gas-phase reaction P(OiPr)3 + NH3 → P(NH2)(OiPr)2 + iPrOH by ωB97M-V//PBE0-D3(BJ) (remark: not checked against measurements) => reaction enthalpy at 298 K 43.1 kJ/mol, Gibbs energy of reaction at 298 K and 1 bar 32 kJ/mol, Gibbs energy of reaction at 500 K and 1 bar 21 kJ/mol, Gibbs energy of reaction at 700 K and 1 bar 10 kJ/mol
the gas-phase addition MoO2Cl2 + H2 → Mo(OH)2Cl2 by PW6B95-D3(BJ)//ωB97X-D3(BJ) (remark: not checked against measurements) => reaction enthalpy at 298 K 13.1 kJ/mol
gas-phase reaction PtF6 → PtF5 + F by r²SCAN-D4//PBE0-D3(BJ) (remark: not checked against measurements; spin-orbit coupling is treated only roughly) => reaction enthalpy at 298 K 271.7 kJ/mol
the gas-phase reaction Si(OCH3)3(CH2CH2CH3) + Si(OH)2(OSiH3)2 → Si(OCH3)2(CH2CH2CH3)(OSi(OH)(OSiH3)2) + CH3OH, second reactant: a molecular model of a geminal silanol; surface modeled: silica by ωB97M-V//ωB97X-D3(BJ) (remark: not checked against measurements) => reaction enthalpy at 298 K -36.2 kJ/mol, Gibbs energy of reaction at 100 °C and 1 bar -16.5 kJ/mol, Gibbs energy of reaction at 200 °C and 1 bar -11.6 kJ/mol, Gibbs energy of reaction at 300 °C and 1 bar -6.6 kJ/mol, Gibbs energy of reaction at 400 °C and 1 bar -1.7 kJ/mol